Computed values

Crystal & Symmetry & System & Theory & Remark & Calculated widest gap near the Fermi level [eV] & Calculated gap between filled and empty levels [eV] \\
\hline
rhombohedral SrZrN$_2$ & R$\bar{3}$m & neutral strontium vacancy, supercell size: 28 atoms & LDA & doubtful: the moment doesn't fit the electron count, so bands are partly filled on this k-mesh & 0.678 & 0.000 \\